DFT-r2SCAN run on V4C (I41/amd), interstitial C finished: single-atom carbon binding energy in the host = 0.47 eV, volume occupied by a single inserted C atom = 4.6 Å³, change in total magnetization of the cell upon insertion of one C atom = 0.00 μ_B
DFT-HSE06 run on LiNbO3-type ZnSnO3 (remark: the crystal is unstable) finished: O2 release energy = 4.84 eV per molecule
DFT-r2SCAN run on PbB2Se4(110) slab (P21/c) finished: surface energy σ = 0.2 J m⁻²
DFT-r2SCAN run on Ti2SiC (P63/mmc), (10-12) surface finished: work function Φ = 3.3 eV
DFT-r2SCAN run on Hf6C5H (C2/m), no spin finished: formation enthalpy = -1.0 eV atom⁻¹
DFT-r2SCAN run on β-LiAsSe2 finished: shear modulus = 15 GPa, elastic modulus = 38 GPa
the study of adsorption in BEEF-vdW (on RPBE's structures) run on beta-Ta2N(0001) slab, slab: large finished: σ_BEEF-vdW(ΔE_ads(O)) = 0.28 eV
DFT-HSE06 run on Ag8ZrTe6 (R-3) finished: theoretical smallest direct gap = 0.48 eV, theoretical Eg^SOC = 0.22 eV
DFT-r2SCAN run on CuZn2InS4 (Pmn21) finished: theoretical smallest direct gap = 1.21 eV
DFT-r2SCAN run on HfIn (P4/mmm), (100) surface finished: surface energy σ = 1.5 J m⁻²
the study of doping limits (r2SCAN+rVV10, against HSE06's band edges) run on zinc-blende GaAs (F-43m) finished: p-type pinning energy relative to the VBM = -0.93 eV, CBM energy minus n-type Fermi-level pinning energy = -0.225 eV
DFT-r2SCAN run on Ru16Si15Te (Fm-3m) finished: density ρ = 8.83 g/cm^3, atomisation energy per atom = 5.93 eV atom⁻¹, total density of states (TDOS) at EF = 0.162 per eV per atom
DFT-r2SCAN run on Y3Zr2N4(001) slab (C2/m) finished: surface energy σ = 1.9 J m⁻²
DFT-r2SCAN run on Ba3Dy4O9 (R32) finished: shear modulus = 51 GPa, elastic modulus = 134 GPa
DFT-r2SCAN run on Ti6N5 (C2/m), neutral N vacancy, N-rich finished: formation energy = 3.6 eV
r2SCAN+rVV10 run on TlHgAs3S6 (P21/c), neutral arsenic vacancy defect, As-rich finished: formation energy = 1.5 eV
DFT-r2SCAN run on Zr2TiN (R-3m) finished: highest magnetic moment on any atom = 1.11 μ_B, volume magnetization μ0M = 0.00 T, magnitude of the spin polarisation P at the Fermi energy = 0.00 %, E(lowest non-FM order) − E(FM) = -81 meV per magnetic atom
DFT-r2SCAN run on AgCd2InS4 (I-42m) finished: r2SCAN electronic dielectric constant = 5.97
HSE06 (on a learned potential's structures, which DFT didn't relax again where its forces were small, with any size correction from that potential's own relaxations, and in HSE06's lattice) run on NiMnF6 (R-3) finished: Em(V_F) along the lowest-barrier path (HSE06) = 1.184 eV
HSEsol run on In2TeSe2 (I41md) finished: average volume per atom = 34 A^3/atom
r2SCAN+rVV10, against HSE06's band edges run on Zn3TeSe2 (Cc), interstitial P finished: acceptor transition level relative to the valence band maximum = 1.44 eV
a learned potential run on Al2SiTe (I-42d), pair: Si Te finished: energy cost of the most favorable two-atom site exchange from a machine learning interatomic potential, in cells relaxed by that potential and not by DFT = 0.83 eV, E(lowest other ordering) − E(crystal) from an ML potential (ML-relaxed cells without DFT relaxation, smallest cells only unless clearly negative in another) = 8 meV atom⁻¹
HSE06, as a correction to r2SCAN+rVV10 run on LaCrOS2(001) slab (Pnma) finished: HSE06 depth of the valence band maximum below the vacuum level = 5.03 eV, electron affinity χ of the lowest-energy surface calculated with HSE06 = 2.96 eV
QSGW with the vertex run on anorpiment (As2S3) finished: fundamental gap from vertex-corrected quasiparticle self-consistent GW = 3.11 eV, Eg^dir (QSGW + vertex) = 3.36 eV; vs experiment: As2S3 (amorphous): optical gap 2.32 eV (298 K, Tauc gap); As2S3 (phase not stated): smallest direct gap 2.9 eV (single crystal, optical absorption and reflectivity)
DFT-r2SCAN run on Zr3CdN (Pm-3m) finished: density ρ = 7.30 g/cm^3, energy relative to competing phases = 24 meV atom⁻¹, atomisation energy per atom = 5.48 eV atom⁻¹, total density of states (TDOS) at EF = 0.52 per eV per atom
DFT-r2SCAN run on ZnZrF6 (R-3) finished: average volume per atom = 15 A^3/atom
DFT-r2SCAN run on Ag2HgGeTe4(101) slab (I-4) (remark: on the Te side of (101), next to Hg and Te) finished: dissociative adsorption barrier of gas-phase H2 (r2SCAN) = 1.057 eV, dissociative chemisorption energy of H2 with fragments on neighbouring sites at the r²SCAN level = 0.74 eV, r2SCAN transition-state energy for H2 dissociation = 1.06 eV
r2SCAN+rVV10 run on Cs5Bi4 (C2/m) finished: density ρ = 5.84 g/cm^3, energy relative to competing phases = 1 meV atom⁻¹, atomisation energy per atom = 2.11 eV atom⁻¹, total density of states (TDOS) at EF = 0.50 per eV per atom
DFT-r2SCAN run on LiNb5Ru6 (Immm) finished: formation enthalpy = -0.3 eV atom⁻¹
the study of adsorption in HSE06+D4 (starting from r2SCAN+rVV10's structures) run on La5AuTe4(310) slab (I4/m) finished: HSE06+D4 adsorption energy of oxygen = -1.68 eV, HSE06+D4 adsorption energy of sulfur = -2.44 eV, HSE06-D4 adsorption energy of O relative to that of S = 0.766 eV
DFT-r2SCAN run on Cu3Au-type Ni3Pt(111) slab finished: adsorption energy of intact H2O (r²SCAN) = -0.43 eV
DFT-r2SCAN run on RbScW2O8 (P-3m1) finished: magnetic moment per atom = 0.0 Bohr magnetons per atom